Calculated properties

We ran r²SCAN on Li2Zn3GeP4 (space group I-42m) and found that its cell volume per atom is 17.4 Å³/atom.
When BeSiS3 (space group C222_1) is calculated with r²SCAN, the net spin moment is 0.00 μ_B/atom.
We ran r²SCAN on the (0001) surface of Mn4FeGe3 (space group P-31m) and found that its surface formation energy is 1.27 J/m².
When ordered Ge0.5Si0.5As (space group Cm) is calculated with r²SCAN, the cell volume per atom is 41.9 Å³/atom.
We ran G0W0@r²SCAN on Ta2NbB2 (space group Cmmm) and found that its inelastic lifetime τ of 2 eV electrons in the G0W0 approximation is 10.5 fs, its electron IMFP at 2 eV (G0W0) is 7.8 nm, its electron IMFP at 5 eV (G0W0) is 1.2 nm, its τ_h at 2 eV (G₀W₀) is 5.6 fs and its G0W0 hole inelastic mean free path at 2 eV is 1.8 nm.
We ran r²SCAN on ScSb(BO3)2 (space group R-3) and found that its shear modulus is 64 GPa and its Young's modulus is 169 GPa.
When Cu2CdP8 (space group P1) is calculated with HSE, the calculated band gap E_g is 1.25 eV.
We ran Boltzmann equation in PET-MAD, on a structure that the potential relaxed and DFT didn't on YCu2ScO4 (space group P-3m1) (temperature: 300) and found that its ratio of coherences' conductivity κ_C to total lattice thermal conductivity at 300 K (Boltzmann equation, machine-learned force field) is 2.13 %, its relative weight of the four-phonon channel in the scattering of phonons that carry heat, from MLIP-based Boltzmann transport at 300 K is 7.2 %, its Λ_50 at 300 K (phonon BTE, MLIP) is 75.7 nm, its BTE-calculated a-axis lattice thermal conductivity κ_L at T = 300 K using a machine learning potential (MLP) is 11.35 W/(m·K), its MLIP-BTE κ_l ∥ b at 300 K is 11.35 W/(m·K) and its phonon thermal conductivity along the c axis at 300 K from the BTE with an ML potential is 13.69 W/(m·K).
We ran r²SCAN+rVV10 on silver aluminium diselenide (AgAlSe2) (space group P2_12_12_1) and found that its shear modulus is 15 GPa and its Young's modulus is 39 GPa.
We ran r²SCAN+U on CaNi3O7 (space group R-3) and found that its density ρ is 4.42 g/cm3 and its signed distance to the hull of all other phases (positive above) is 88 meV per atom.
We ran rVV10 on In2SbTe4 (space group R-3m) and found that its heat of formation is -0.19 eV/atom.
We ran r²SCAN on the (0001) surface of CaTiSiF2 (space group P3m1) (remark: may be polar) and found that its surface formation energy is 0.38 J/m².
We ran perturbation theory (r²SCAN) on NaMo2O4 (space group P-1) (temperature: 900, bands: hse06, carriers: electrons, doping: 19) and found that its ε_∞ (AMSET input) is 15.8.
When TiPo2O6 (space group Pbcn) is calculated with HSE, the calculated band gap E_g is 3.45 eV.
We ran r²SCAN on PrCu2Ga3 (space group P6/mmm) and found that its intrinsic resistivity at 300 K is 17.9 μΩ cm.
We ran r²SCAN on Co3Sn2Ge (space group P6/mmm) and found that its heat of formation is 0.09 eV/atom.